Computed values

When tetragonal potassium sodium lanthanum fluoride (K₂NaLaF₆) (I4/m, no. 87) is calculated with DD-PBE0, the calculated electronic band gap is 11.58 eV.